When Ti6Ni5Cu (P-1) is calculated with DFT-r2SCAN, the largest magnetic moment from the spin density integrated over an atomic sphere is 0.67 μ_B.